Calculated properties

DFT (PBEsol) gives A15 Mo3Si [Pm-3n] a DOS near E_F (about ±0.4 eV) of 0.486 states/eV per atom. DFT (PBEsol) predicts that a neutral Si interstitial in Sr2MgPd4Si3 [P-4m2] (40-atom cell) has a DOS near E_F (about ±0.4 eV) of 0.465 states/eV per atom. HSE12 gives Au2 Y3 Zn3 [Cmcm] a DOS near E_F (about ±0.4 eV) of 0.553 states/eV per atom. r2SCAN+D4 gives a bismuth dopant on an arsenic site (BiAs) in As1 Cu3 S4 [P-43m] (1 in 4) a DOS near E_F (about ±0.4 eV) of 0.426 states/eV per atom. rVV10 gives a zirconium dopant on a niobium site (ZrNb) in Co4 Nb1 Ru1 [F-43m] (1 in 4) a DOS near E_F (about ±0.4 eV) of 1.352 states/eV per atom, a spin polarisation of the electronic states near the Fermi level of -37.67 %, a total spin magnetic moment of the cell of 23.29 μ_B and a largest on-site spin moment of 1.353 μ_B. HSE06 hybrid DFT gives a manganese dopant on a nickel site (MnNi) (next to 9 Ni and 3 Si) in Ni5 Si1 [P-62m] (1 in 30) a DOS near E_F (about ±0.4 eV) of 0.284 states/eV per atom, a spin polarisation of the electronic states near the Fermi level of -9.52 % and a largest on-site spin moment of 3.783 μ_B. BEEF-vdW gives La2AuGe [P21/m] a DOS near E_F (about ±0.4 eV) of 1.014 states/eV per atom. HSE12s gives Pb substituting for Ni in V3Ni [Pm-3n] (1 in 8) a DOS near E_F (about ±0.4 eV) of 0.804 states/eV per atom. SOGGA predicts that the neutral nitrogen interstitial (N_i) in Nb2 Ru1 [I4/mmm] (27-atom cell) has a DOS near E_F (about ±0.4 eV) of 0.837 states/eV per atom. r2SCAN meta-GGA gives a manganese dopant on a vanadium site (Mn_V) (site 1 of 2) in Ga1 N2 Si1 V4 [P-6m2] (1 in 16) (remark: doubtful) a DOS near E_F (about ±0.4 eV) of 0.674 states/eV per atom and a spin polarisation of the electronic states near the Fermi level of -12.83 %. r2SCAN+SOC gives BaSr2Mg [C2/m] a DOS near E_F (about ±0.4 eV) of 1.105 states/eV per atom. HSE06 hybrid DFT gives C6 Mo1 Si5 [P3m1] a DOS near E_F (about ±0.4 eV) of 0.109 states/eV per atom.